Within HSE06, substitutional Sb on the Al site (SbAl) in corundum (alumina) (charge -1, spin 1/2, about C3 symmetry, nucleus: Al with 6 O at 1.90 to 1.94 Å, 3.13 Å from the atom with the most spin) (remark: the isotropic part lacks core polarization) is found to have a principal ²⁷Al hyperfine coupling of smallest magnitude of -3.53 MHz, a principal ²⁷Al hyperfine coupling of second-largest magnitude of -5.09 MHz and a largest-magnitude principal component of A(²⁷Al) of -5.09 MHz. Within HSE06, substitutional C on the Al site (CAl) in aluminum nitride (charge +2, spin 1/2, about Cs symmetry, nucleus: Al with 4 N at 1.89 to 1.90 Å, 4.61 Å from the atom with the most spin, mean of 2 alike) (remark: the isotropic part lacks core polarization) is found to have a principal ²⁷Al hyperfine coupling of smallest magnitude of 3.34 MHz, a principal ²⁷Al hyperfine coupling of second-largest magnitude of 3.36 MHz and a largest-magnitude principal component of A(²⁷Al) of 6.83 MHz.